Calculated properties

Calculations on a (11-20) slab of Ga3AlPAs3 (P3m1) (7.9 Å thick layer) with r²SCAN+D4 yield an electron affinity of 3.8 eV.

With HISS+SOC, we obtain for the (100) surface of In2TeS4 (I4/m) (14.5 Å film) an electron affinity of 4.3 eV.

Calculations on the (010) surface of CuNiSbS3 (P212121) (7.4 Å film) with LDA yield an electron affinity of 5.2 eV.

Calculations on a sheet of Pb2HgO2Cl2 (C2/m) (layer number N = 1) with r²SCAN+rVV10 yield an electron affinity of 3.0 eV.

With PBEsol, we obtain for a (10-10) slab of Ag3AuSe2 (R32) (6.3 Å thick layer) an electron affinity of 4.5 eV.

With HSE12s, we obtain for a (110) slab of thorium disulfide (ThS2) (Fm-3m) (11.7 Å thick layer) an electron affinity of 2.7 eV.

With r²SCAN, we obtain for a neutral missing C atom (site 2 of 2) in a sheet of zinc tetracyanoborate (ZnB2C8N8) (periodic cell with 19 atoms) (remark: doubtful) an electron affinity of 5.3 eV.

Calculations on a (001) slab of lead dioxide (PbO2) (C2/m) (8.4 Å thick layer) with HSE06 yield an electron affinity of 7.3 eV.

With r²SCAN, we obtain for a (11-20) film of Rb2YScS4 (with a thickness of about 8 Å) an electron affinity of 2.1 eV.

Calculations on a (010) slab of ZnInGeAs3 (Cm) (6.1 Å thick layer) with r²SCAN yield an electron affinity of 4.7 eV.

Calculations on a (10-11) slab of Ti2Se3 (R-3c) (5.2 Å thick layer) with optPBE-vdW yield an electron affinity of 4.9 eV.

Calculations on a (11-20) slab of Ga5N2P2Sb (R3m) (7.3 Å thick layer) with PBEsol yield an electron affinity of 4.3 eV.

Calculations on a (101) slab of CsIF (I4/mmm) (8.5 Å thick layer) with optB86b-vdW yield an electron affinity of 2.7 eV.

With r²SCAN, we obtain for a sheet of ZrTiSe4 an electron affinity of 5.4 eV.

With HSE06, we obtain for the (100) surface of ScBiS3 (P21/m) (6.1 Å film) an electron affinity of 4.2 eV.

With PBEsol, we obtain for a (010) slab of BiAlTe3 (P2_1/m) (4.1 Å thick layer) an electron affinity of 3.7 eV.

With LDA+U, we obtain for a neutral missing O atom (next to 1 U) in a sheet of uranyl metaborate (UB2O6) (periodic cell with 27 atoms) (remark: doubtful) an electron affinity of 4.8 eV.

Calculations on a (001) slab of Sr3GeO (Pnma) (14.1 Å thick layer) with BEEF-vdW yield an electron affinity of 2.2 eV.

Calculations on a (100) slab of CdVO3 (Pnma) (7.1 Å thick layer) with BEEF-vdW yield an electron affinity of 3.8 eV.

Calculations on the (11-20) surface of SrAlSiH (P3m1) (4.2 Å film) with HSEsol yield an electron affinity of 3.0 eV.

Calculations on a (11-20) film of MgHgI2 (about 8 Å thick (on the ordered crystal's own axes)) with r²SCAN+D3(BJ) yield an electron affinity of 2.9 eV.

With PBEsol+U, we obtain for a (001) slab of indium vanadate-V (9.8 Å thick layer) an electron affinity of 4.8 eV.

With PBEsol, we obtain for a (110) film of zirconia (ZrO2) (ca. 7 Å thick, outermost zirconium exchanged for hafnium) an electron affinity of 2.6 eV.

With PBEsol, we obtain for a (10-10) slab of FrKI2 (R-3m) (12.0 Å thick layer) an electron affinity of 2.1 eV.

Calculations on a sheet of InSbSeTe2 with PBEsol (remark: doubtful) yield an electron affinity of 4.9 eV.

With HSE06, we obtain for a (010) slab of Ba2SrIn2As4 (C2/m) (4.3 Å thick layer) an electron affinity of 2.5 eV.

Calculations on a sheet of Te2As2Se with r²SCAN-L yield an electron affinity of 4.1 eV.

With HSE06, we obtain for Te substituting for Se (site 4 of 5) in a sheet of Ga6Se5S (1/15 substitution) (remark: doubtful) an electron affinity of 3.4 eV.

With HISS, we obtain for a (100) slab of RbAgO2 (C2/c) (6.5 Å thick layer) an electron affinity of 1.2 eV.

With r²SCAN, we obtain for a (11-20) slab of Sc2AsSb (R-3m) (3.9 Å thick layer) an electron affinity of 4.0 eV.

Calculations on neutral antisite S on the In sublattice (next to 1 Ga and 3 Se) in a sheet of In3GaSe3S (periodic cell with 32 atoms) with PBEsol (remark: doubtful) yield an electron affinity of 5.7 eV.

With r²SCAN, we obtain for the (010) surface of BeGeN2 (Pna21) (5.9 Å film) an electron affinity of 3.4 eV.